{"formula": "2H-phase WS₂ (P63/mmc) with 2.08% Cl-for-S substitution (dopant concentration 7.7×10²⁰ cm⁻³)", "case": "bulk layered crystal, periodic array of neutral dopants, at the undoped r2SCAN+rVV10 lattice, site symmetry 3m", "xc": "r2SCAN+rVV10", "remark": "not checked against measurements", "average distance from Cl to its nearest neighbors [Å]": 2.509, "deviation of the chlorine position from the ideal site [Å]": 0.10, "average bond length of the replaced host atom before doping [Å]": 2.409}